Q: What does transition-state theory on RPBE//r²SCAN+rVV10 give for the reaction H2(g) + Cl* → H* + HCl(g) (exchange with a surface group; the two bonds swap partners) at a surface Si atom on Si(111) surface covered with adsorbed chlorine (cell cross-section 1.15 nm² parallel to the surface) (remark: not checked against measurements; a higher saddle may lie on the way)?
A: The log10 of the rate of crossing the barrier in s⁻¹ (from the gas at 1 Torr, per free site, 400 °C) is -14.2, the log10 of the rate of crossing the barrier in s⁻¹ (from the gas at 1 Torr, per free site, 600 °C) is -10.0, the log10 of the rate of crossing the barrier in s⁻¹ (from the gas at 1 Torr, per free site, 800 °C) is -7.4 and the log10 of the rate of crossing the barrier in s⁻¹ (from the gas at 1 Torr, per free site, 1000 °C) is -5.5.

Task: estimate the transition-state theory on rev-vdW-DF2//r²SCAN+rVV10 result for the etch step (*O)Si(OH)3 + H2O(g) → *OH + Si(OH)4(g) (H2O breaking the last Si-O back bond; once the site has reacted with 2 H2O) on amorphous SiO2 with a surface OH density of 4.1 nm⁻² (Si site with initial Si-O bond lengths of 1.62, 1.63, 1.63 and 1.63 Å, cleavage of the 1.63 Å bond, 1.45 nm² surface cell) (remark: r2SCAN+rVV10 missed its lab check on barriers; a higher saddle may lie on the way; one patch of a glass that a learned potential made; one site of one small amorphous model; the surface is metastable, as it has a lower form).
Answer: log10 of the rate of crossing the barrier in s⁻¹ (from the gas at 1 Torr, per free site, 25 °C) -14.2, log10 of the rate of crossing the barrier in s⁻¹ (from the gas at 1 Torr, per free site, 250 °C) -7.5, log10 of the rate of crossing the barrier in s⁻¹ (from the gas at 1 Torr, per free site, 600 °C) -3.9, log10 of the rate constant of crossing the barrier in s⁻¹ (from the adsorbed state, 25 °C) -13.5, log10 of the rate constant of crossing the barrier in s⁻¹ (from the adsorbed state, 250 °C) -2.7 and log10 of the rate constant of crossing the barrier in s⁻¹ (from the adsorbed state, 600 °C) 3.0

Task: estimate the transition-state theory on rev-vdW-DF2//r²SCAN+rVV10 result for the etch step (*N)3Si(NH2) + HF(g) → (*N)3SiF + NH3(g) (HF replacing NH2) on amorphous Si3N4 with 4.3 NH2 and 4.3 NH per nm² (at the Si that starts bonded to N at 1.73, N at 1.73, N at 1.79 and N at 1.79 Å, whose 1.73 Å bond breaks, 1.16 nm² cell) (remark: r2SCAN+rVV10 missed its lab check on barriers; its edge-sharing tetrahedra may be unusually reactive; one patch of a glass that a learned potential made; one site of one small amorphous model; the surface is metastable, as it has a lower form).
Answer: log10 of the rate of crossing the barrier in s⁻¹ (from the gas at 1 Torr, per free site, 250 °C) 1.0, log10 of the rate of crossing the barrier in s⁻¹ (from the gas at 1 Torr, per free site, 600 °C) 1.5, log10 of the rate constant of crossing the barrier in s⁻¹ (from the adsorbed state, 25 °C) -5.8, log10 of the rate constant of crossing the barrier in s⁻¹ (from the adsorbed state, 250 °C) 2.0 and log10 of the rate constant of crossing the barrier in s⁻¹ (from the adsorbed state, 600 °C) 6.1

Q: What does transition-state theory on HSE06-D3(BJ)//r²SCAN+rVV10 give for the ligand transfer F* + HCl → Cl* + HF, which hands Cl to a top Hf atom (originally bonded to 5 F and 1 O) on am-HfO2 with 6.7 F per nm² of surface (simulation cell with a 1.19 nm² cross-section parallel to the surface) (remark: r2SCAN+rVV10 missed its lab check on barriers; a lower path may exist; one patch of a glass that a learned potential made; the barrier may be largely the molecule's release from another site; the products lie above the transition state; the surface is metastable, as it has a lower form)?
A: The log10 of the rate of crossing the barrier in s⁻¹ (from the gas at 1 Torr, per free site, 150 °C) is 2.1, the log10 of the rate of crossing the barrier in s⁻¹ (from the gas at 1 Torr, per free site, 250 °C) is 2.1 and the log10 of the rate of crossing the barrier in s⁻¹ (from the gas at 1 Torr, per free site, 350 °C) is 2.2.

Q: What does transition-state theory on RPBE//r²SCAN+rVV10 give for the reaction NH3(g) → NH2* + H* (dissociative adsorption) at the two atoms of one dimer (bare Ge and bare Ge) on clean (001) surface of silicon with 2×1 periodicity (cell cross-section 2.36 nm² parallel to the surface) (remark: r2SCAN+rVV10 missed its lab check on barriers)?
A: The log10 of the rate of crossing the barrier in s⁻¹ (from the gas at 1 Torr, per free site, 400 °C) is -2.6, the log10 of the rate of crossing the barrier in s⁻¹ (from the gas at 1 Torr, per free site, 600 °C) is -1.5, the log10 of the rate of crossing the barrier in s⁻¹ (from the gas at 1 Torr, per free site, 800 °C) is -0.7 and the log10 of the rate of crossing the barrier in s⁻¹ (from the gas at 1 Torr, per free site, 1000 °C) is -0.1.

Q: What does transition-state theory on RPBE//r²SCAN+rVV10 give for the reaction SiHCl3(g) → SiHCl2* + Cl* (dissociative adsorption) at two neighbouring atoms of a step's edge (bare Si and bare Si) on H-covered 4H-SiC(000-1) with bilayer steps, apart from the reacting sites (cell cross-section 2.62 nm² parallel to the surface) (remark: r2SCAN+rVV10 missed its lab check on barriers; a lower path may exist; a spin crossing wasn't calculated; a structure isn't fully relaxed; its electronic state is in doubt)?
A: The log10 of the rate of crossing the barrier in s⁻¹ (from the gas at 1 Torr, per free site, 1100 °C) is -0.1, the log10 of the rate of crossing the barrier in s⁻¹ (from the gas at 1 Torr, per free site, 1350 °C) is 0.4 and the log10 of the rate of crossing the barrier in s⁻¹ (from the gas at 1 Torr, per free site, 1600 °C) is 0.7.

Task: estimate the transition-state theory on r²SCAN+rVV10 result for the reaction SiH2Cl2(g) → SiHCl2* + H* (dissociative adsorption) at the two atoms of one dimer (bare Si and bare Si) on clean Si(001)-2×1 with one Sn atom at the nearest top-layer site of the same type, not bonded to the site (cell cross-section 2.36 nm² parallel to the surface) (remark: this method missed its lab check on barriers).
Answer: log10 of the rate of crossing the barrier in s⁻¹ (from the gas at 1 Torr, per free site, 400 °C) 2.4, log10 of the rate of crossing the barrier in s⁻¹ (from the gas at 1 Torr, per free site, 600 °C) 2.2, log10 of the rate of crossing the barrier in s⁻¹ (from the gas at 1 Torr, per free site, 800 °C) 2.1, log10 of the rate of crossing the barrier in s⁻¹ (from the gas at 1 Torr, per free site, 1000 °C) 2.1, log10 of the rate constant of crossing the barrier in s⁻¹ (from the adsorbed state, 400 °C) 9.8 and log10 of the rate constant of crossing the barrier in s⁻¹ (from the adsorbed state, 600 °C) 10.3

Q: What does transition-state theory on r²SCAN+rVV10 give for the reaction PH3(g) → PH2* + H* (dissociative adsorption; PH2 goes to the Si atom and H to the Ga atom) at the two atoms of one dimer (bare Si and bare Ga) on clean (001) surface of silicon with 2×1 periodicity (cell cross-section 2.36 nm² parallel to the surface) (remark: this method missed its lab check on barriers)?
A: The log10 of the rate of crossing the barrier in s⁻¹ (from the gas at 1 Torr, per free site, 400 °C) is 2.6, the log10 of the rate of crossing the barrier in s⁻¹ (from the gas at 1 Torr, per free site, 600 °C) is 2.6, the log10 of the rate of crossing the barrier in s⁻¹ (from the gas at 1 Torr, per free site, 800 °C) is 2.7 and the log10 of the rate of crossing the barrier in s⁻¹ (from the gas at 1 Torr, per free site, 1000 °C) is 2.8.

Q: What does transition-state theory on r²SCAN+rVV10 give for the etch step (*Ge)2GeCl2 + Cl2(g) → (*Ge)GeCl3 + *GeCl (Cl2 breaking the Ge-Ge back bond; once the site has reacted with 1 Cl2) on (2×1) Ge(100) with Cl on every dimer atom, one each (simulation cell with a 1.28 nm² cross-section parallel to the surface) (remark: this method missed its lab check on barriers; a lower path may exist; includes the strain of a crowded layer)?
A: The log10 of the rate of crossing the barrier in s⁻¹ (from the gas at 1 Torr, per free site, 25 °C) is -1.7, the log10 of the rate of crossing the barrier in s⁻¹ (from the gas at 1 Torr, per free site, 250 °C) is 0.0, the log10 of the rate of crossing the barrier in s⁻¹ (from the gas at 1 Torr, per free site, 600 °C) is 1.0, the log10 of the rate constant of crossing the barrier in s⁻¹ (from the adsorbed state, 25 °C) is 4.6 and the log10 of the rate constant of crossing the barrier in s⁻¹ (from the adsorbed state, 250 °C) is 7.6.

Task: estimate the transition-state theory on rev-vdW-DF2//r²SCAN+rVV10 result for the reaction H2(g) + CH3* → H* + CH4(g) (exchange with a surface group; the molecule's H atom bonds to the surface group's C atom, and the rest of the molecule stays on the surface) at a surface Ga atom on otherwise bare GaN(11-20) (with an H-terminated N neighbour, 1.14 nm² supercell) (remark: not checked against measurements).
Answer: log10 of the rate of crossing the barrier in s⁻¹ (from the gas at 1 Torr, per free site, 700 °C) -2.6, log10 of the rate of crossing the barrier in s⁻¹ (from the gas at 1 Torr, per free site, 900 °C) -1.6 and log10 of the rate of crossing the barrier in s⁻¹ (from the gas at 1 Torr, per free site, 1100 °C) -0.9

Q: What does transition-state theory on rev-vdW-DF2//r²SCAN+rVV10 give for the ligand transfer F* + BCl3 → Cl* + BFCl2, which hands Cl to a top Al atom (originally bonded to 6 F; already with 2 Cl in place of as many F) on 6-coordinate surface site on α-AlF3(01-12) (simulation cell with a 1.92 nm² cross-section parallel to the surface) (remark: r2SCAN+rVV10 missed its lab check on barriers; a higher saddle may lie on the way; the barrier may be largely the molecule's release from another site; the products lie above the transition state)?
A: The log10 of the rate of crossing the barrier in s⁻¹ (from the gas at 1 Torr, per free site, 150 °C) is -20.1, the log10 of the rate of crossing the barrier in s⁻¹ (from the gas at 1 Torr, per free site, 250 °C) is -16.0, the log10 of the rate of crossing the barrier in s⁻¹ (from the gas at 1 Torr, per free site, 350 °C) is -13.2, the log10 of the rate constant of crossing the barrier in s⁻¹ (from the adsorbed state, 150 °C) is -17.0, the log10 of the rate constant of crossing the barrier in s⁻¹ (from the adsorbed state, 250 °C) is -11.2 and the log10 of the rate constant of crossing the barrier in s⁻¹ (from the adsorbed state, 350 °C) is -7.2.

Task: estimate the transition-state theory on r²SCAN+rVV10 result for the reaction O-ZnEt* + H2O → O-Zn(OH)* + C2H6 (co-reactant's ligand exchange; following O-H* + ZnEt2 → O-ZnEt* + C2H6; the grafted Zn is bonded to one O and two OH of the surface) on hydroxylated β-Ga2O3(010), with 5.8 terminal OH and 5.8 bridging OH per nm² (1.37 nm² cell) (remark: this method missed its lab check on barriers; the barrier may be largely the molecule's release from another site).
Answer: log10 of the rate of crossing the barrier in s⁻¹ (from the gas at 1 Torr, per free site, 300 °C) 4.6, log10 of the rate of crossing the barrier in s⁻¹ (from the gas at 1 Torr, per free site, 400 °C) 4.1, log10 of the rate constant of crossing the barrier in s⁻¹ (from the adsorbed state, 100 °C) 6.6, log10 of the rate constant of crossing the barrier in s⁻¹ (from the adsorbed state, 200 °C) 7.9, log10 of the rate constant of crossing the barrier in s⁻¹ (from the adsorbed state, 300 °C) 8.7 and log10 of the rate constant of crossing the barrier in s⁻¹ (from the adsorbed state, 400 °C) 9.3